DFT results

The (100) face of Cl4 H1 Na5 (I4/mmm, tetragonal) (7.8 Å thick layer) was studied in PBEsol, where its IP equals 5.19 eV.
The (010) surface of Cd2SeTe (Pmn21) (8.9 Å film) was studied in LDA, where its IP equals 5.66 eV.